First-principles data

According to r2SCAN+rVV10, a neutral Ta vacancy (next to 6 Se) in TaWSe2Te2 in P3m1 (36-atom cell) (remark: doubtful: the cells may differ in a second way, such as a distortion that only some of them made, so their differences needn't come from the stated change) has a density of states within about 0.4 eV of the Fermi energy of 0.376 states/eV per atom.
According to DFT-HSE06, a Ni<sub>3</sub>Fe(100) slab in P4/nmm, tetragonal (7.3 Å film) has a density of states within about 0.2 eV of the Fermi energy of 0.303 states/eV per atom, a spin polarization ratio near the Fermi energy of -12.27 % and a maximum local spin moment of 3.205 μ_B.